Computed values

GGA-PBE predicts that tetragonal Ba1 Cs4 Mn1 Te4 [No. 82] has a cell volume per atom of 49.5 Å^3/atom.